We ran MACE-MPA-0 (machine-learned potential) on NbMo2CrN4 [P2/m] (+3% biaxial strain in the (100) plane) and found that its energy relative to the unstrained cell is 34.38 meV/atom and its mean in-plane stress, positive in tension is 17.87 GPa. We ran TPSS on wurtzite InSb ((0001)-plane biaxial strain: +2%) and found that its energy relative to the unstrained cell is 6.670 meV/atom and its mean in-plane stress, positive in tension is 1.516 GPa. When wurtzite ClCu [P6$_{3}$mc] (uniaxially strained by +2% along [1$\bar{1}$00]) is calculated with PET-OMat-S+D3(BJ) (machine-learned potential), the energy relative to the unstrained cell is 0.563 meV/atom and the uniaxial stress, positive in tension is 0.492 GPa. We ran DFT-PBEsol on C [Fd$\bar{3}$m] ((001)-plane biaxial strain: +1.2%) and found that its energy relative to the unstrained cell is 4.287 meV/atom and its mean in-plane stress, positive in tension is 13.53 GPa.